Y3TaO7 [Cmcm] by DFT-PBE -> energy relative to the C2221 structure 4.32 meV/atom
rhombohedral BTO by DFT-PBEsol (remark: doubtful: it includes the strain energy of another functional's geometry) -> energy relative to the C2221 structure -7.74 meV/atom
H2O [Cmc21] by MACE-MPA-0+D3(BJ) (machine-learned potential) -> energy relative to the C2221 structure -34.59 meV/atom
stishovite (silicon dioxide) [#136] by WC (remark: doubtful: it includes the strain energy of another functional's geometry) -> energy relative to the C2221 structure 77.46 meV/atom
rutile SnO2 [P42/mnm] by DFT-PBE -> energy relative to the C2221 structure -348.0 meV/atom